Calculated properties

ferroelectric orthorhombic HfO2, interstitial Sn diffusion, path: the lowest for long-range travel along one line, charge 0
functional: PBEsol
remark: a rival form or path lies close; not checked against measurements
lowest principal component of the activation elastic dipole tensor, transition state minus the orientation average of the ground state (positive if the crystal expands): -20.7 eV
ΔP_2 (ΔP_1 ≤ ΔP_2 ≤ ΔP_3), principal values of the saddle-point elastic dipole minus the orientation-averaged ground-state dipole, positive = expansive: 1.2 eV
largest principal value of the saddle-point elastic dipole tensor relative to the orientationally averaged ground-state dipole tensor (positive for lattice expansion): 9.2 eV